First-principles data

compound & symmetry & case & theory & result \\
\hline
Nd2TiO2Se3 & C2221 & - & r2SCAN & cell volume per atom 21 A^3/atom \\
LuAg$_2$ & P6$_2$22, hexagonal & - & r2SCAN & ρ 10.54 g/cm³; decomposition energy ΔE$_d$ (compound minus competing phases) 96 meV atom⁻¹; cohesive energy 3.57 eV/atom; N(E$_F$) 0.61 per eV per atom \\
BaAg$_2$Te$_2$ & Pnma, orthorhombic & - & r2SCAN+rVV10 & conduction-band density of states effective mass 0.66 m_e; minimum directional electron effective mass 0.21 m_e; electron effective mass in the heaviest direction 1.33 m_e; energy separation to the next conduction band at the CBM 0.33 eV; hole DOS mass 0.73 m_e; minimum eigenvalue of the hole effective-mass tensor 0.22 m_e \\
YCu$_2$ScTe$_4$ & P2/m, monoclinic & temperature: 300 & self-consistent phonons (a learned potential corrected by r2SCAN, on DFT's structure as the potential relaxed it when warm) & static frequency of the softest supercell mode at 300 K from SCPH with an r2SCAN-corrected MLIP 24 cm⁻¹; static ω of the softest cell-doubling phonon (T = 300 K, SCPH, r²SCAN-corrected ML potential) 24 cm⁻¹; static frequency of the lowest Γ-point optical phonon at 300 K from SCPH with an r2SCAN-corrected potential 53 cm⁻¹; anharmonicity score σ^A at 300 K from SCPH using an r2SCAN-corrected MLIP 0.29; V(300 K) from SCPH with an ML potential corrected to r²SCAN 28.33 A^3/atom; SCPH lattice vibrational free energy at 300 K (r2SCAN-corrected machine-learned force field) -48.2 meV atom⁻¹ \\